DFT results

With r²SCAN ΔSCF on r²SCAN+rVV10 geometries, we obtain for a surface Zn atom (bonded to 4 O; 1.3 Å below the adsorbate-free surface's top heavy atom; one of 2 alike) beside intact adsorbed acetic acid on hydroxylated wurtzite ZnO(0001), with 5.6 bridging OH per nm² (coverage 0.92 per nm²) (remark: the slab has an unscreened polarization field; at best metastable, as a reacted form is lower; a bond of the surface opens) a screening component of the substrate-referenced zinc 2p3/2 binding-energy shift of 0.21 eV.